Computed values

formula; system; functional; remark; ¹⁷O quadrupolar coupling constant C_Q [MHz]
a-InGaZnO4 at a low density of 5.24 g/cm³; O atom (bonded to 2 Ga and 1 Zn at 1.85 to 1.92 Å), defect-free, quenched sample 7; LAK on r²SCAN geometries; "such values missed their lab check; a learned potential made the glass"; 4.32